BaCrPuN4 (space group P-1) | DFT-HSE06 | theoretical band gap: 1.84 eV
FrH3Rb2 (space group P-3m1) | DFT-HSE06 | theoretical band gap: 3.23 eV